Simulation summary

bare Ru(0001), reaction Hf(NMe2)4 → Hf(NMe2)3* + NMe2* (Hf(NMe2)4 = tetrakis(dimethylamido)hafnium) at a full inhibitor layer of 1-hexyne (bound by BuCCH → C6H9* + ½ H2; 6.3 per nm²), less one molecule per cell,, 1.57 nm² cell
functional: optB88-vdW//r2SCAN+rVV10
remark: not checked against measurements; from a constrained structure, not a true saddle
transition-state energy (relative to the separated reactants): 5.10 eV
activation barrier (from the adsorbed state): 5.89 eV
shift of the transition-state energy by the inhibitor (inhibited less uninhibited surface, each at its best site): 7.66 eV

amorphous SiO2 with 4.1 OH per nm², reaction O-H* + HfCl4 → O-HfCl3* + HCl at a full inhibitor layer of tris(dimethylamino)(methyl)silane (bound by SiMe(NMe2)3 + H* → SiC5H15N2* + C2H7N; 1.4 per nm²), 1.45 nm² cell
functional: rev-vdW-DF2//r2SCAN+rVV10
remark: not checked against measurements; one patch of a glass that a learned potential made; the slab has a lower form
transition-state energy (relative to the separated reactants): 0.12 eV
activation barrier (from the adsorbed state): 0.74 eV
shift of the transition-state energy by the inhibitor (inhibited less uninhibited surface, each at its best site): 0.59 eV
reaction energy (from the separated reactants to the adsorbed products): 0.09 eV
reaction energy (from the separated reactants to the separated products): 0.33 eV

clean (110) facet of W, reaction [CH3S]* + HfCp(NMe2)3 → NMe2* + [CH3S]Hf(C5H5)(NMe2)2 (HfCp(NMe2)3 = (cyclopentadienyl)tris(dimethylamido)hafnium) at a full inhibitor layer of methanethiol (bound by MeSH → CH3S* + ½ H2; 8.1 per nm²), simulation cell cross-section 1.48 nm²
functional: rev-vdW-DF2//r2SCAN+rVV10
remark: not checked against measurements; from a constrained structure, not a true saddle
transition-state energy (relative to the separated reactants): 5.19 eV
activation barrier (from the adsorbed state): 5.81 eV

a-Al₂O₃ slab with 7.2 surface OH per nm², reaction [C6H4N3]* + Mo(CO)6 → [C6H4N3]Mo(CO)5* + CO at a full inhibitor layer of benzotriazole (bound by benzotriazole + OH* → C6H4N3* + H2O; 3.6 per nm²), simulation cell cross-section 1.11 nm²
functional: ωB97M-V//r2SCAN+rVV10
remark: not checked against measurements; one patch of a glass that a learned potential made; the slab has a lower form
transition-state energy (relative to the separated reactants): 0.94 eV
activation barrier (from the adsorbed state): 1.61 eV
reaction energy (from the separated reactants to the adsorbed products): -0.05 eV
reaction energy (from the separated reactants to the separated products): 0.16 eV

amorphous Si3N4 with 4.3 NH2 and 4.3 NH per nm², reaction [CH3O3S]* + Ru(tmm)(CO)3 → [CH3O3S]Ru(tmm)(CO)2* + CO (Ru(tmm)(CO)3 = tricarbonyl(trimethylenemethane)ruthenium) at a full inhibitor layer of methanesulfonic acid (bound by MeSO3H + NH2* → CH3SO3* + NH3; 3.4 per nm²), 1.16 nm² cell
functional: rev-vdW-DF2//r2SCAN+rVV10
remark: not checked against measurements; an unconfirmed saddle; its edge-sharing tetrahedra may be unusually reactive; one patch of a glass that a learned potential made; the slab has a lower form
transition-state energy (relative to the separated reactants): 1.36 eV
activation barrier (from the adsorbed state): 1.90 eV

a-HfO₂ slab with 6.7 surface OH per nm², reaction [C2F3O2]* + HfCp(NMe2)3 → NMe2* + [C2F3O2]Hf(C5H5)(NMe2)2* (HfCp(NMe2)3 = (cyclopentadienyl)tris(dimethylamido)hafnium) at a full inhibitor layer of CF3COOH (bound by CF3COOH + OH* → C2O2F3* + H2O; 4.2 per nm²), simulation cell cross-section 1.19 nm²
functional: r2SCAN+rVV10
remark: not checked against measurements; an unconfirmed saddle; one patch of a glass that a learned potential made
transition-state energy (relative to the separated reactants): 0.47 eV
activation barrier (from the adsorbed state): 1.23 eV